First-principles data

We ran HISS on C on O's site in monoclinic HfO2 [P21/c] (on the O site with 3 Hf neighbours at a mean 2.08 Å, net spin 0 μB at charge +4 and 1 μB at charge +3, in a metastable form at charge +4) (remark: it has rearranged away from the named sites; such barriers missed their lab check, and real ones can be far lower) and found that its Marcus barrier for electron capture in charge state +4 is 0.83 eV. We ran HSE06 hybrid DFT on Ag on Si's site in diamond cubic Si [Fd-3m] (net spin 1 μB at charge 0 and 2 μB at charge -1) (remark: the spin is unsure; other motions may carry the capture; such barriers missed their lab check, and real ones can be far lower) and found that its Marcus barrier for valence-band hole capture by the -1 charge state is 0.80 eV.